InBiSb [P6_3/mmc, No. 194]; DFT (PBEsol) (remark: doubtful: the cell and its end members may not have kept one structure); formation energy referenced to the P6/mmm phases of InBi2 and InSb2 0.726 meV/atom